First-principles data

When a slab cut parallel to the (001) plane of Ta2W3 (~8 Å thick ({100} of the parent cubic lattice), outermost W replaced by Mo) is calculated with LDA+SOC, the work function Φ is 4.2 eV.
When MgAl2SnO6 in R3 is calculated with GGA-PBEsol, the formation energy is -2.6 eV/atom.
When K2TlCl3(001) in Immm (6.7 Å thick layer) is calculated with GGA-PBEsol, the surface energy γ is 0.3 J m⁻².
When a slab cut parallel to the (001) plane of MgZr (film thickness ~10 Å, {100}-oriented with respect to the parent cubic axes) is calculated with HSE06, the work function Φ is 3.4 eV.
We ran GGA-PBEsol on the (11-20) surface of thorium disilicide (ThSi2) in P6/mmm (12.3 Å thick layer) and found that its electronic density of states near the Fermi level (within about 0.2 eV) is 0.646 states/eV per atom.
We ran r²SCAN on Sb substituting for Te in Li2BaSiTe4 in I-42m (1 in 16) and found that its unit-cell parameter a is 7.574 Å, its unit-cell parameter c is 8.907 Å, its average nearest-neighbor distance at the 3-coordinate dopant site is 2.850 Å and its relative change in volume per atom is 0.132 %.
We ran r²SCAN on Mg5Rh4Pd in P4/mmm and found that its electronic density of states near the Fermi level (within about 0.2 eV) is 0.416 states/eV per atom.
We ran r²SCAN on SnCoGe(110) in F-43m (18.7 Å thick layer) and found that its work function Φ is 4.6 eV.
We ran mBEEF on a neutral N interstitial in Hf4TiCrC4 in C2/m (30-atom cell) and found that its electronic density of states near the Fermi level (within about 0.4 eV) is 0.430 states/eV per atom.
When a neutral Mg vacancy (V_Mg) in Ba2Mg2Sb2O in P6_3/mmc (pure-element reservoirs, 42-atom supercell) is calculated with r²SCAN, the E_form is 3.2 eV.
When Ag at the Pd position (Ag_Pd) in Sc2Pd in Fd-3m (on 1 of 8 sublattice sites) is calculated with LDA (remark: doubtful), the net spin magnetisation per cell is 0.018 Bohr magnetons and the maximum local spin moment is 0.002 Bohr magnetons.
When CoPdNi2 in P-6m2 is calculated with vdW-DF-C09, the electronic density of states near the Fermi level (within about 0.2 eV) is 1.271 states/eV per atom, the average Fermi velocity is 2.703 10⁵ m/s, the spin polarisation in the vicinity of the Fermi level is -71.81 % and the maximum local spin moment is 1.721 Bohr magnetons.
When a neutral Y-on-Sc antisite in YScZn6 in P4/mmm (32-atom cell, from the pure elements) is calculated with SevenNet-0 (machine-learned potential), the E_form is 0.0 eV.
We ran r²SCAN on a neutral Se antisite on the Pb site (Se_Pb) (next to 2 S and 4 Se) in MgPb5S2Se4 in P-1 (pure-element reservoirs, 36-atom supercell) (remark: doubtful: it includes the strain energy of another functional's geometry) and found that its E_form is 2.3 eV.
We ran GGA-PBEsol on Cl at the N position (Cl_N) in Mn6CN2 in P-31m (on 1 of 6 sublattice sites) and found that its ΔE_sub is 4.0 eV.
When In3Se2 in R-3m is calculated with HSE06, the computed bandgap is 0.0 eV.